Calculated properties

[DFT-r2SCAN] HfZrO4 in I41/a: cohesive energy with spin-orbit coupling = 7.56 eV/atom
[DFT-r2SCAN] YCuW2O8 in P2/c: cohesive energy with spin-orbit coupling = 6.28 eV/atom
[DFT-r2SCAN] IrLa₃O₇ in Cmcm, No. 63: cohesive energy with spin-orbit coupling = 6.31 eV/atom
[r2SCAN+rVV10] Pt₃MnO₈ in R3̄m, No. 166: cohesive energy with spin-orbit coupling = 4.52 eV/atom
[DFT-r2SCAN] Ta₂O₅ in Cm, No. 8: cohesive energy with spin-orbit coupling = 7.21 eV/atom; vs measured: Ta2O5 (rhombic): cohesive energy 7.1745 eV per atom (0 K)
[DFT-r2SCAN] WLaO₄Cl in Pnma, No. 62: cohesive energy with spin-orbit coupling = 6.32 eV/atom
[DFT-r2SCAN] WO3 in Pbcn: cohesive energy with spin-orbit coupling = 6.33 eV/atom; vs measured: WO3 (P21/c): cohesive energy 2439.8 kJ/mol (standard enthalpy of atomisation at 298 K)
[DFT-r2SCAN] RhPtCa₂O₆ in C2/m, No. 12: cohesive energy with spin-orbit coupling = 5.03 eV/atom
[DFT-r2SCAN] cotunnite HfO2 in Pnma: cohesive energy with spin-orbit coupling = 7.58 eV/atom; vs measured: HfO2 (phase not stated): cohesive energy 7.815 eV per atom (heats of formation)
[DFT-r2SCAN] TaLi₃O₄ in P2/c, No. 13: cohesive energy with spin-orbit coupling = 5.66 eV/atom
[DFT-r2SCAN] OsLa₃O₇ in Cmcm, No. 63: cohesive energy with spin-orbit coupling = 6.56 eV/atom
[DFT-r2SCAN] ZnHfN2 in I41/amd: cohesive energy with spin-orbit coupling = 5.38 eV/atom
[DFT-r2SCAN] WLi₄O₅ in P1̄, No. 2: cohesive energy with spin-orbit coupling = 5.20 eV/atom
[DFT-r2SCAN] Ta₇YO₁₉ in P6̄c2, No. 188: cohesive energy with spin-orbit coupling = 7.29 eV/atom
[DFT-r2SCAN] WMgO₄ in P2/c, No. 13: cohesive energy with spin-orbit coupling = 6.04 eV/atom
[DFT-r2SCAN] Hf₅K₄O₁₂ in P3̄m1, No. 164: cohesive energy with spin-orbit coupling = 6.45 eV/atom
[DFT-r2SCAN] WLiNa₃O₅ in P1̄, No. 2: cohesive energy with spin-orbit coupling = 4.89 eV/atom
[DFT-r2SCAN] HfW2O8 in P213: cohesive energy with spin-orbit coupling = 6.66 eV/atom
[DFT-r2SCAN] LiLa2TaO6 in P21/c: cohesive energy with spin-orbit coupling = 6.78 eV/atom
[DFT-r2SCAN] Ca5Ta4O15 in P-3c1: cohesive energy with spin-orbit coupling = 6.79 eV/atom